Computed values

## amorphous Ga-Zn oxide (Ga:Zn = 1:5), O atom (bonded to 1 Ga and 3 Zn; 3.15 Å from the defect) at an O vacancy holding one H (charge +1; as H on metal; the missing O was bonded to 4 Zn; nearest metals Zn at 1.9 Å, Zn at 2.0 Å, Zn at 2.0 Å, Zn at 2.4 Å and Zn at 3.1 Å)
r2SCAN results
remark: such values missed their lab check; a learned potential made the glass
¹⁷O QCC (C_Q): -2.27 MHz
EFG asymmetry parameter η: 0.70

## gaseous InH2Et, name: ethyldihydridoindium
G0W0@ωB97X-D3(BJ)//ωB97X-D3(BJ) results
BE of occupied level 1 (levels counted from the highest, degeneracies grouped): 9.4 eV

## silicon (100) surface (2×1) whose dimers each carry one hydrogen atom and one NH₂ group, with all the groups on the same side of the row, surface Si atom (bonded to 3 Si, and to Ru of the adsorbate; 3.2 Å below the adsorbate-free surface's top heavy atom) beside reacted RuO4 (split into ORu (on Si) and 3 × O (on Si)), at a coverage of 0.85/nm²
r2SCAN on r2SCAN+rVV10 geometries results
remark: other products may be lower
Si Bader charge (ground state): 0.26 e
Si Bader charge (core-hole state, incl. hole charge): -1.17 e

## Ru(0001) + 1/4 ML O (hcp hollows, 2×2), band of the symmetric N-C stretch of CH3 bonded to N (4 modes per cell) at the reacting site after the step Ti(NMe2)4 → Ti(NMe2)3* + NMe2*, 1.0 nm² supercell
r2SCAN+rVV10 results
remark: the product may have lower forms
d_avg of the bonds involved in the stretching mode: 1.457 Å
Cartesian IFC between the bonded atoms in the bond direction: 18.7 eV/Å²

## α-cristobalite SiO2(101) with 4.9 single silanols per nm², band of the bend of OH bonded to Si (the highest in wavenumber of 3 such; one mode per cell) at the reacting site before the step Zr-O-H* + HfCl4 → Zr-O-HfCl3* + HCl (earlier: ZrCl4 binds at O-H and loses Cl as HCl, then H2O replaces the grafted group's Cl with OH, releasing HCl (three times)), 1.6 nm² cell
PBEsol results
remark: such values missed their lab check in r2SCAN+rVV10
harmonic frequency: 1107 cm⁻¹

## pre-reaction complex of the gas-phase protolysis Nb(CH₃O)₅ + HCOOH → Nb(CH₃O)₄(HCOO) + CH₃OH, spin-zero state
PW6B95-D3(BJ)//ωB97X-D3(BJ) results
remark: not checked against measurements
enthalpy relative to the separated reactants at 298 K: -34.6 kJ/mol

## (Gd, Ta) co-doped rutile TiO₂ with 1 Gd and 1 Ta on Ti sites in 16 formula units, lowest-energy arrangement identified, zero stress, space group Cm (No. 8), axes of the ideal rutile cell with a ≤ b
PBEsol results
remark: the same calculation in PBEsol on the r2SCAN+rVV10 structure missed its lab check; the rutile cell can't hold a distortion that may lower it
ion-clamped dielectric constant in the a direction: 6.88
high-frequency dielectric constant along b: 6.88
c-axis electronic dielectric constant: 7.90

## cubic SrTiO₃ (Pm-3m) with a 3.7% Mo fraction on the Ti sublattice (6.2×10²⁰ cm⁻³), periodic array of neutral dopants, at the undoped r2SCAN lattice, site symmetry 4/mmm, no spin-orbit coupling
LAK on r2SCAN geometries results
remark: not checked against measurements; another form is close in energy, and other methods may prefer it
calculated mean in-gap impurity-band position ⟨E_IB⟩ − E_VBM (majority spin): 2.01 eV
calculated lower edge of the spin-up (majority) impurity band in the bandgap relative to E_V: 1.87 eV
calculated highest energy of the dopant-induced gap band in the majority spin channel with respect to the VBM: 2.10 eV
proportion of majority-spin in-gap impurity band states occupied by electrons: 100 %
proportion of the impurity-induced majority-spin gap states residing on molybdenum: 58 %
degree of localisation of the majority-spin in-gap impurity band on the atoms neighbouring Mo: 15 %